According to HSE, zirconium titanate (#13) has a volume of 11 Å³ per atom.

According to r²SCAN, Eu3Au (#62) has a volume of 34 Å³ per atom.

At the r²SCAN level, Pt6ZnSb (#225) shows a volume of 16 Å³ per atom.

At the r²SCAN level, NASICON-type KZr2(AsO4)3 shows a volume of 16 Å³ per atom.